When antipolar orthorhombic (Pbca) HfO2 with Si on 6.25% of the cation sites (clamped to the polar phase's (111) plane at 0% biaxial strain, in its own lowest orientation, one quasi-random Hf30Si2O64 cell) is calculated with r²SCAN (remark: not checked against measurements), the shortest edge length of the pseudo-cubic unit cell is 5.002 angstrom, the intermediate pseudocubic lattice constant is 5.049 angstrom and the largest pseudocubic lattice parameter is 5.217 angstrom.

When an O atom (bonded to 3 Ga; 2.90 Å from the defect) at interstitial H (charge -1; as H on metal; nearest metals Zn at 1.6 Å, Ga at 2.2 Å, Ga at 2.4 Å, Ga at 2.9 Å and Ga at 3.0 Å) in a-Ga-Zn-O (cation ratio Ga:Zn = 1:1) is calculated with r²SCAN (remark: such values missed their lab check; a learned potential made the glass; usually not the lowest form at this charge), the oxygen-17 quadrupolar coupling C_Q is 5.33 MHz and the quadrupole asymmetry parameter η is 0.59.

We ran transition-state theory on optB88-vdW//r2SCAN+rVV10 on the reaction Mo(NtBu)2(NMe2)2 → Mo(NtBu)(NMe2)2* + NtBu* (Mo(NtBu)2(NMe2)2 = bis(tert-butylimido)bis(dimethylamido)molybdenum) at a full inhibitor layer of butanal (bound by butanal → C4H7O* + ½ H2; 5.9 per nm²), less one molecule per cell, on clean Mo(110) surface (1.54 nm² supercell, gas pressure 10 Pa) (remark: not checked against measurements; a structure isn't fully relaxed; a surface atom is drawn up, over an unknown barrier; from a constrained structure, not a true saddle; its electronic state is in doubt; the final products' energy is unknown; with estimated vibrations) and found that its base-10 logarithm of the per-site net rate in s⁻¹ at 150 °C, assuming no competing reactions is -71.8, its base-10 logarithm of the per-site net rate in s⁻¹ at 250 °C, assuming no competing reactions is -59.3 and its base-10 logarithm of the per-site net rate in s⁻¹ at 350 °C, assuming no competing reactions is -50.8.

When the aq. reaction yielding HBr + Si(SiH3)3(OP(O)(OH)2) from H3PO4 + SiBr(SiH3)3 (non-ionized species at 1 mol·L⁻¹ in pure water, solvent not modeled explicitly) is calculated with LC-ωPBE-D3(BJ)/SMD//B3LYP-D4 (remark: checked against only a few measurements), the free energy of reaction ΔG_r (T = 25 °C) is 25.0 kJ/mol.

When the Pt(CH3)2(CO)2–purge–Si3H8–purge sequence for thermal ALD of PtSi on the Si-terminated PtSi(011) substrate (lattice constants b < a < c) (doses: 10 Pa for 2 s then 100 Pa for 10 s, with 5 s purges) is calculated with a mean-field microkinetic model on optB88-vdW//rev-vdW-DF2 (worse than guessing on published processes) (remark: this model missed its lab check; growth from the precursor alone may be false; the model has no sink for the precursor's carbon, so any that stays limits growth; saturation is unsure, as dense layers rebuild the surface; unlimited, CVD-like growth from an endless supply of gas, with solid C favoured), the net Pt loading per cycle at T = 300 °C is 1.2 atoms/nm², the net Si loading per cycle at T = 300 °C is 1.2 atoms/nm², the net Pt loading per cycle at T = 400 °C is 9.4 atoms/nm² and the net Si loading per cycle at T = 400 °C is 9.4 atoms/nm².

We ran ωB97M-V//ωB97X-D3(BJ) on gaseous SnMe3(OSiH3) (name: trimethyl(siloxo)tin) (remark: not checked against measurements) and found that its ionisation energy (vertical) is 9.78 eV and its adiabatic ionization potential is 8.96 eV.

When bis(cyclopentadienyl)cobalt adsorbed on clean W(110) surface (1.13 nm² surface unit cell) is calculated with r2SCAN+rVV10 (remark: the adsorbed molecule has a nearly broken bond), the ΔE_ads for the molecularly adsorbed state (negative = stable) is -4.17 eV.

We ran r²SCAN on (O2)_i in amorphous In–Ga–Zn–O (In:Ga:Zn = 1:2:1) (at a site beside a void where it rests at charge 0 as a triplet O2 molecule, with O bonded to In at 2.59 Å, and O bonded to In at 2.45 Å) (remark: a learned potential made the glass; not checked against measurements, and a related check on crystals missed; one site in one model; includes a lasting rearrangement of the glass) and found that its (0/−) CTL below the CBM is 1.11 eV and its (−/2−) CTL below the CBM is 0.23 eV.